According to HSE06 + spin-orbit coupling, monoclinic SrP₂ (space group No. 14) has a σ/τ in the direction of maximum conductivity at zero doping and T = 900 K of 0.0013 ×10¹⁸ per Ω m s, a σ2/τ (undoped, 900 K) of 0.00067 ×10¹⁸ per Ω m s and an undoped electrical conductivity normalised by relaxation time τ (third principal axis, 900 K) of 0.00055 ×10¹⁸ per Ω m s.
According to r2SCAN+rVV10, monoclinic CsAgTeS₃ (space group No. 14) has an average phonon frequency of the Cs atoms of 56 1/cm, an average phonon frequency of the Ag atoms of 70 1/cm, an average phonon frequency of the Te atoms of 127 1/cm and an average phonon frequency of the S atoms of 210 1/cm.
According to r2SCAN + spin-orbit coupling, p-type conduction in cubic lithium aluminum nitride (Li₃AlN₂) (space group No. 206) has a 900 K Seebeck coefficient when doped to 1e+18 carriers per cubic centimeter of 839 μV K⁻¹, a 900 K Seebeck coefficient when doped to 1e+19 carriers per cubic centimeter of 641 μV K⁻¹, a 900 K Seebeck coefficient when doped to 1e+20 carriers per cubic centimeter of 443 μV K⁻¹ and a 900 K Seebeck coefficient when doped to 1e+21 carriers per cubic centimeter of 245 μV K⁻¹.
According to r2SCAN+rVV10 and r2SCAN, orthorhombic La₃AsS₆ (space group No. 36) has a band center of the strongest IR absorption of 192 1/cm, an absolute infrared intensity of the most intense band of 584 km/mol, a total infrared intensity of 4691 km/mol and a highest infrared-active longitudinal optical mode frequency of 366 1/cm.
At the r2SCAN level, triclinic CaSi₂B₂O₈ (space group No. 2) (at T = 300 K) shows a frequency at which the normalised accumulated lattice thermal conductivity for 100 nm crystallites reaches 50% of 145 1/cm and a frequency at which the normalised accumulated lattice thermal conductivity for 100 nm crystallites reaches 90% of 483 1/cm.
At the r2SCAN+rVV10 level, hexagonal Na₃Sr₃GaP₄ (space group No. 186) shows a switching energy barrier ΔE (upper limit) of 54.9 meV atom⁻¹, a potential-well depth of the polar phase (upper limit) of 54.9 meV atom⁻¹ and an energy of the nonpolar reference structure relative to the polar phase of 54.9 meV atom⁻¹.
At the r2SCAN level, orthorhombic Sc₂Se₂S (space group No. 71) shows a ΔHf of -2.01 eV atom⁻¹.
At the HSE06 + spin-orbit coupling level, electron carriers in monoclinic Sn₂OF₅ (space group No. 12) shows a maximum S²σ/τ at room temperature of 2.9 ×10¹⁰ W/(m K² s), a maximum S²σ/τ at 600 K of 7.9 ×10¹⁰ W/(m K² s) and a maximum S²σ/τ at 900 K of 14 ×10¹⁰ W/(m K² s).
According to r2SCAN, orthorhombic BaTb₂ZnO₅ (space group No. 62) (at T = 600 K) has an a-axis lattice thermal conductivity of a single 100 nm grain of 1.6 W/m·K, a lattice thermal conductivity along the b axis within a single 100 nm grain of 2.1 W/m·K and a c-axis lattice thermal conductivity of a single 100 nm grain of 1.6 W/m·K.
At the r2SCAN level, Mg2ZnAs2 (space group P3m1) shows an energy above the convex hull of 9 meV atom⁻¹, a cohesion energy of 2.73 eV atom⁻¹ and a mass density of 4.38 g cm⁻³.
According to r2SCAN, orthorhombic cadmium sulfate (CdSO₄) (space group No. 63) has an implicit (volume expansion) part of the temperature derivative of the energy gap at room temperature of -0.12 meV/K, a thermal-expansion term of the zero-point band-gap renormalisation of -36 meV and a thermal expansion contribution to the band gap renormalization at room temperature (including zero-point expansion) of -58 meV.
According to r2SCAN+U, tetragonal Li₆CoO₄ (space group No. 137) (at T = 600 K) has an a-axis lattice thermal conductivity of a single 100 nm grain of 2.8 W/m·K, a lattice thermal conductivity along the b axis within a single 100 nm grain of 2.8 W/m·K and a c-axis lattice thermal conductivity of a single 100 nm grain of 3.1 W/m·K.
At the r2SCAN level, ZrFeP (space group Pnma) shows an average phonon frequency of the Zr atoms of 185 1/cm, an average phonon frequency of the Fe atoms of 188 1/cm and an average phonon frequency of the P atoms of 315 1/cm.
At the r2SCAN+U and HSE06 level, CuNiP2O7 (space group C2) shows a C44 of 73.3 GPa, a C55 of 76.4 GPa, a C66 of 34.3 GPa, a C15 of 20.8 GPa, a C25 of 32.2 GPa and a C35 of 45.0 GPa.
According to r2SCAN+rVV10 and r2SCAN, Ba2SeS (space group R-3m) has a band center of the strongest IR absorption of 158 1/cm, an absolute infrared intensity of the most intense band of 466 km/mol, a total infrared intensity of 1133 km/mol and a highest infrared-active longitudinal optical mode frequency of 238 1/cm.
At the r2SCAN level, triclinic K₂ZnSb(SH)S₃ (space group No. 2) shows a volume per atom of 24.8 Å^3/atom.